Calculated properties

At the PBEsol+D3(BJ) level, Zn2Lu2AlGaSe2Te6 (P1) (remark: doubtful: it includes the strain energy of another functional's geometry) shows a ZnLuAlSeTe₃–ZnLuGaSeTe₃ mixing energy (P1 endmembers as reference) of -0.078 meV atom⁻¹.